Computed values

hybrid DFT (HSE06) run on monoclinic SrMn(AsO4)2 in C2/m finished: electronic dielectric constant = 3.70, refractive index = 1.92, birefringence = 0.124, reflectivity below the band gap = 0.100, high-frequency polarizability α∞ = 17.8 Å³ per formula unit